First-principles data

compound	functional	band gap pressure coefficient [meV/GPa]	calculated bandgap volume deformation potential αV [eV]	calculated hydrostatic deformation potential of the lowest direct gap (dE/d ln V) [eV]	bulk modulus −V(∂P/∂V) [GPa]
double perovskite Ca2MgWO6	DFT-r2SCAN	11.5	-1.73	-0.84	150